Simulation summary

With PBEsol ΔSCF on r2SCAN geometries, we obtain for the Li–vacancy complex (Li_Zn–V_O) in IGZO (P2/m) (Ga and Zn ordered in rows, charge -1, on the O site with 1 Zn at 1.98 Å and 3 In at 2.15 to 2.17 Å, atom: Li with 4 O at 1.92 to 2.05 Å, part of the defect) (remark: such values missed their lab check, which had only other elements) a ΔE_B(Li 1s) relative to Li_Zn (q = -1) of 0.27 eV.
With r2SCAN, we obtain for a Mo dopant on a Zr site (Mo_Zr) in zirconium diboride (P6/mmm) a Bader charge on Mo of 0.89 e, a Mo magnetic moment of 0.0 μ_B, a defect relaxation volume of -5.4 Å3, a minimum Mo-B distance of 2.52 angstrom and a minimum Mo-Zr distance of 3.15 angstrom.
With r2SCAN, we obtain for Al substituting for W at the (112)[1-10] symmetric tilt grain boundary in C11b WSi2 (substituting on the most open W site, one solute atom per 0.82 nm²) (remark: not checked against measurements) a segregation energy from substitutional solution in the WSi₂ bulk (negative when the solute is bound) of -1.60 eV.
With r2SCAN, we obtain for a Ga atom (bonded to 4 O; 3.70 Å from the defect) at an O vacancy (charge 0; the missing O was bonded to 2 Ga and 2 Zn; nearest metals Ga at 1.4 Å, Ga at 1.6 Å, Zn at 2.1 Å, Zn at 2.6 Å and Ga at 3.4 Å) in amorphous Ga-Zn oxide (Ga:Zn = 2:1) (remark: not checked against measurements; a learned potential made the glass; with the core hole its sign may differ) a ΔE_B(Ga 1s, initial state) with respect to the pristine-film Ga average of 0.04 eV and an initial-state chemical shift of the Ga 1s XPS binding energy from the same atom's defect-free value of 0.10 eV.
Calculations on the reaction [C2H5O]* + Hf(NMe2)4 → NMe2* + [C2H5O]Hf(NMe2)3 (Hf(NMe2)4 = tetrakis(dimethylamido)hafnium) at a full inhibitor layer of ethanol (bound by EtOH + OH* → C2H5O* + H2O; 4.5 per nm²), less one molecule per cell, on hydroxylated m-ZrO₂(1̄11) slab carrying 4.5 bridging OH per nm² (1.33 nm² supercell, gas pressure 10 Pa) with transition-state theory on r2SCAN+rVV10 (remark: not checked against measurements; a higher saddle may lie on the way; no saddle was found; the products lie above the transition state; with estimated vibrations) yield a common logarithm of the net per-site reaction rate in s⁻¹ at 150 °C, competition from other reactions ignored of -20.6, a common logarithm of the net per-site reaction rate in s⁻¹ at 250 °C, competition from other reactions ignored of -16.1 and a common logarithm of the net per-site reaction rate in s⁻¹ at 350 °C, competition from other reactions ignored of -13.0.
With a collision-limit estimate on r2SCAN-D4//PBE0-D3(BJ), we obtain for the gas-phase reaction TiCp2H2 → TiCp2H + H (remark: not checked against measurements) a log10 of an upper bound on the high-pressure rate constant in s⁻¹ at 200 °C of -8.5, a log10 of an upper bound on the high-pressure rate constant in s⁻¹ at 300 °C of -4.2 and a log10 of an upper bound on the high-pressure rate constant in s⁻¹ at 400 °C of -1.1.
With a mean-field microkinetic model on rev-vdW-DF2 (worse than guessing on published processes), we obtain for a thermal ALD recipe for PtSi (pulse order: PtCl₂(CO)₂, SiH₃N(CH₃)₂) on PtSi(011) with Si surface termination (b < a < c cell) (doses: 10 Pa for 2 s then 100 Pa for 10 s, with 5 s purges) (remark: this model missed its lab check; growth from the precursor alone may be false; the model has no sink for the precursor's carbon, so any that stays limits growth; some by-products' volatility is assumed; saturation is unsure, as dense layers rebuild the surface; a dose's limit may be the assumed depth at some temperatures) a lower limit of the ALD temperature window (scanned from 50 to 400 °C) of 325 °C.
Calculations on interstitial W (Wᵢ) diffusion in molybdenum mononitride (Pnma) (axes b < c < a) with optB86b-vdW on r2SCAN geometries (remark: not checked against measurements; the perfect host can distort, which makes this less sure) yield a migration energy along [010] of 2.45 eV, a barrier to long-range 3D migration of 2.62 eV, a solution energy at the highest saddle point, relative to bulk W of 11.06 eV, a true interstitial energy above the ground-state configuration on a host lattice site of 0.29 eV and an activation energy for migration as a true interstitial, with no stop on a host atom's site of 2.59 eV.
Calculations on W diffusing by the vacancy mechanism in dititanium nitride (P4₂/mnm) (substitutional on the Ti site, paired with V_Ti) with r2SCAN (remark: not checked against measurements) yield a binding energy of the solute–vacancy pair (positive values mean binding) of 0.29 eV.
Calculations on the reaction HfCp(NMe2)3 → C11H22HfN3* + H* (by C-H scission; HfCp(NMe2)3 = (cyclopentadienyl)tris(dimethylamido)hafnium) at a full inhibitor layer of methanesulfonic acid (bound by MeSO3H → CH3SO3* + ½ H2; 6.1 per nm²) on bare W(110) (1.48 nm² cell, gas at 10 Pa) with transition-state theory on optB88-vdW//r2SCAN+rVV10 (remark: not checked against measurements; a product has no bond to the surface, and might desorb; an inhibitor lifts off the surface, over an unknown barrier; an unconfirmed saddle; includes a rearrangement of the surface; the inhibitors move aside, over an unknown barrier; with estimated vibrations) yield a log k_b (base 10, backward reaction, s⁻¹) at 250 °C of 5.5.
Calculations on an O atom (bonded to 4 In; 3.47 Å from the defect) at an O vacancy (charge +2; the missing O was bonded to 3 In and 1 Ga; nearest metals In at 2.2 Å, Ga at 2.3 Å, In at 2.3 Å, In at 2.8 Å and Ga at 3.1 Å) in amorphous In-Ga-O with In:Ga = 3:1 with LAK on r2SCAN geometries (remark: such values missed their lab check; a learned potential made the glass; the sign means little, as η is near 1) yield a C_Q(¹⁷O) of -3.39 MHz.
With BEEF-vdW on rev-vdW-DF2 geometries, we obtain for an ordered monolayer of the thiol C18H38S (R-SH → RS* + ½ H2, R = octadecyl) on Cu(111) (clean surface) (remark: this kind of calculation missed its lab check; without the metal adatoms that real thiolates bind) a coverage Γ of lowest E per molecule (tested at 3.64, 4.55 and 5.21) of 4.55 molecules/nm².
Calculations on the surface step CH₃C(C)C(CH₂)CH₃* + O* → CH₃C(CH₂)C(C)CH₂* + OH* on the (101̄5) face of ruthenium with harmonic transition-state theory on r2SCAN+rVV10//rev-vdW-DF2 (remark: the same calculation in rev-vdW-DF2 missed its lab check on barriers) yield a 200 °C forward rate constant per site at unit coverages, log10(k/s⁻¹) of -2.0, a 300 °C forward rate constant per site at unit coverages, log10(k/s⁻¹) of 0.6, a 400 °C forward rate constant per site at unit coverages, log10(k/s⁻¹) of 2.4 and a log₁₀(k_−1/s⁻¹), reverse step, per site with θ = 1 for each reacting adsorbate, T = 300 °C of 0.3.
Calculations on the alloy Cu₀.₆₆₇Zn₀.₃₃₃ with atoms randomly distributed on an fcc lattice with r2SCAN yield an average Bader charge of Cu of -0.08 e and an average Bader charge of Zn of 0.15 e.
Calculations on rock salt GaN with Mg on 12.5% of the cation sites and Si on 12.5% of the cation sites (stress-free, one quasi-random Ga36Mg6Si6N48 cell) with PBEsol (remark: not checked against measurements) yield a unit-cell parameter a of 4.200 angstrom.
Calculations on N trapped at a vacancy in Nb (Im-3m) (vacancies in equilibrium, under 1 bar each of NH3 and H2, if no compound forms) with r2SCAN (remark: not checked against measurements) yield a log10 of the equilibrium concentration of dissolved N in atoms per host atom at 100 °C of -2.3.
Calculations on the etch step (*Si)2Ge(OH)2 + H2O(g) + H2O(g) → (*Si)Ge(OH)3 + *SiH + H2O(g) (H2O breaking the Ge-Si back bond, with a second H2O as the proton's relay; once the site has reacted with 1 H2O) on H-terminated Si₀.₅Ge₀.₅(100)-(2×1) with one H per dimer atom (Ge site, starting coordination 2 O (1.79, 1.81 Å) + 2 Si (2.40, 2.41 Å), rupture of the 2.40 Å bond, lateral cell area 1.22 nm²) with r2SCAN+rVV10 (remark: one random arrangement of the alloy) yield a Ge-O distance at the transition state (a bond that the reaction forms) of 1.85 Å, a O-H distance at the transition state (a bond that the reaction forms) of 1.06 Å, a Si-H distance at the transition state (a bond that the reaction forms) of 1.95 Å, a O-H distance at the transition state (a bond that the reaction breaks, shorter of two) of 1.15 Å, a O-H distance at the transition state (a bond that the reaction breaks, longer of two) of 1.44 Å and a germanium–silicon separation in the transition state for the bond that breaks of 3.69 angstrom.
With r2SCAN + Boltzmann transport, we obtain for hcp Ru(0001) under a monolayer of hexagonal BN (periodic surface cell of 101 Å²) (remark: this method missed its lab check) a 1 − p, with p the Fuchs specularity parameter (0 for specular reflection) of 0.038 and a Δρ·d per surface, thick-film limit of 0.27 μΩ cm nm.
With ωB97M-V//PBE0-D3(BJ), we obtain for the gas-phase reaction Si(OMe)3(OiPr) → Si(OMe)2(OiPr) + OMe (remark: not checked against measurements) a bond dissociation enthalpy (BDE) at 298 K of 521.2 kJ mol⁻¹, a reaction Gibbs free energy at 298 K and 1 bar of 466 kJ mol⁻¹, a reaction Gibbs free energy at 500 K and 1 bar of 427 kJ mol⁻¹ and a reaction Gibbs free energy at 700 K and 1 bar of 389 kJ mol⁻¹.
With r2SCAN-D4/SMD//B3LYP-D4, we obtain for the aqueous reaction HCl + Si(OH)2(OSiH3)2 → SiH3(OH) + SiCl(OH)2(OSiH3) (undissociated molecules at 1 mol/L in pure water, no explicit solvent) (remark: checked against only a few measurements) a Gibbs free energy of reaction at 25 °C of 16.8 kJ mol⁻¹.
Calculations on the reaction Si-H + H2 → Si-H + H2 of one molecule with one Si-H bond in a-SiC:H (42 at.% H, Si₄₀C₄₄H₆₀) (one bond (1.48 Å) selected as representative, nearest neighbors of the attacked Si: H 1.48 Å, C 1.85 Å, C 1.87 Å, C 1.89 Å, leaving H bonded to 1 Si) with transition-state theory on r2SCAN+rVV10 (remark: not checked against measurements; the glass is a bond-switching model; other bonds change too; no tunnelling or back reaction) yield a log₁₀(k_0/s⁻¹) at 900 °C, with the zero-point term absorbed into the prefactor k_0 of 10.2.
With transition-state theory on ωB97M-V//PBE0-D3(BJ), we obtain for the gas-phase reaction Si(OEt)4 + H2S → Si(OEt)3(SH) + EtOH (remark: not checked against measurements; the barrier from the reactants' complex may be much higher) a log10 of the reaction frequency per molecule (s⁻¹) in 100 Pa of co-reactant at 200 °C of -12.1, a log10 of the reaction frequency per molecule (s⁻¹) in 100 Pa of co-reactant at 300 °C of -9.7 and a log10 of the reaction frequency per molecule (s⁻¹) in 100 Pa of co-reactant at 400 °C of -8.0.
With HSE06, we obtain for the O vacancy (V_O) in monoclinic hafnium oxide (lowest-energy structure taken separately for each charge) (remark: not checked against measurements) a formation energy change ΔE_form of the defect in charge state 0 for a -1.5% hydrostatic change in cell volume of -30 meV, a formation energy change ΔE_form of the defect in charge state 0 for a +1.5% hydrostatic change in cell volume of 20 meV, a strain-induced shift in formation energy under -2% in-plane biaxial strain on (001), charge state q = 0 of -45 meV, a strain-induced shift in formation energy under +2% in-plane biaxial strain on (001), charge state q = 0 of -16 meV, a strain-induced shift in formation energy for charge state q = 0, uniaxial stress along [100], ε = -1% of -4 meV and a strain-induced shift in formation energy for charge state q = 0, uniaxial stress along [100], ε = +1% of 0 meV.
Calculations on gaseous Ti(GeH3)Cl3 (name: trichloro(germyl)titanium) with B2GP-PLYP-D3(BJ)//ωB97X-D3(BJ) (remark: not checked against measurements) yield an ionization energy without geometry relaxation of 9.57 eV, an adiabatic ionization energy (rearranged cation) of 8.26 eV, a vertical electron affinity (VEA) of 1.98 eV, an adiabatic electron affinity of 2.55 eV and an anion VDE of 2.93 eV.